r2SCAN+rVV10 predicts that CaZn2Sb2 (space group P-3m1) has a main component Vzz of the calcium EFG tensor of 0.17 10²¹ V/m², a Ca quadrupolar asymmetry parameter ηQ of 0.00, a ν_NQR of the highest-frequency ⁴³Ca line of 0.04 MHz and a ⁴³Ca quadrupolar coupling constant of 0.17 MHz.
r2SCAN+rVV10 predicts that CaPtSi (space group P2_13, no. 198) (element: Ca) has a main component Vzz of the calcium EFG tensor of 0.83 10²¹ V/m², a Ca quadrupolar asymmetry parameter ηQ of 0.00, a ⁴³Ca quadrupolar coupling constant of 0.82 MHz and a ν_NQR of the highest-frequency ⁴³Ca line of 0.18 MHz.
r2SCAN+rVV10 with spin-orbit coupling gives CaOs2Si2 (space group I4/mmm, no. 139) (element: Ca) a main component Vzz of the calcium EFG tensor of -3.70 10²¹ V/m², a Ca quadrupolar asymmetry parameter ηQ of 0.00, a ⁴³Ca quadrupolar coupling constant of 3.65 MHz and a ν_NQR of the highest-frequency ⁴³Ca line of 0.78 MHz.